Calculated properties

Au (Fm-3m, no. 225), interstitial boron (B_i) diffusion, highest-energy TS for 3D migration, B neighbors: 4 Au | DFT-r2SCAN | Bader charge on B 0.68 e | V_Bader(B) 6.1 Å³
TaN (P-62m, no. 189), boron trapped by the nitrogen vacancy, B adjacent to 5 Ta | DFT-r2SCAN | Bader charge on B -1.39 e | V_Bader(B) 10.6 Å³
h-BN (P6_3/mmc, no. 194), carbon substituting for nitrogen (C_N), experimental lattice constants, q = +1 | DFT-r2SCAN | mean Bader charge per atom for 3 B atoms lying 1.5 Å from the defect center 2.13 e | mean Bader charge per atom for 6 N atoms lying 2.5 Å from the defect center -2.18 e | mean Bader charge per atom for 3 B atoms lying 2.9 Å from the defect center 2.22 e | mean Bader charge per atom for 2 B atoms lying 3.3 Å from the defect center 2.22 e | N Bader charge (one atom, 3.6 Å from the defect center) -2.21 e
bare C54-phase TiSi2(001), B atom (bonded to 3 C, and to Si of the surface) of intact adsorbed BMe3, surface coverage 0.64 nm⁻² | r2SCAN on r2SCAN+rVV10 geometries (remark: the thin slab distorts; the surface is metastable, as it has a lower form; a bond of the surface opens) | initial-state Bader charge of B (no core hole) 1.54 e | final-state partial charge on B from Bader analysis, including the charge of the core hole -0.34 e | change in adsorbate Bader electron population from the ground state to the core-hole state (overestimates electron transfer) 1.08